PBEsol, harmonic run on BiTl₃Hg [#107] finished: lowest optical phonon at Γ (negative if imaginary) by PBEsol = 23 cm⁻¹, highest phonon at Γ without the LO shift by PBEsol = 75 cm⁻¹, lowest phonon among the waves that double the cell (negative if imaginary) by PBEsol = 12 cm⁻¹, most imaginary phonon (negative, or 0 if there is none) by PBEsol = 0 cm⁻¹, top of the phonon spectrum by PBEsol = 81 cm⁻¹, mean phonon frequency by PBEsol = 47 cm⁻¹
r2SCAN+U run on CrNiLi₂O₄ [#10] finished: volume = 8.6 Å³ per atom
DFT (r2SCAN) run on perchloroethane [#148] finished: field gradient Vzz at Cl = 41.08 10²¹ V/m², asymmetry η of the gradient at Cl = 0.01, quadrupole resonance frequency of ³⁵Cl = 40.58 MHz, quadrupole coupling of ³⁵Cl = 81.16 MHz
DFT (r2SCAN) run on AlScB₄ [#71] finished: density = 3.42 g/cm³, energy above competing phases = 66 meV/atom, cohesive energy = 5.87 eV/atom, states at Fermi level = 0.21 per eV per atom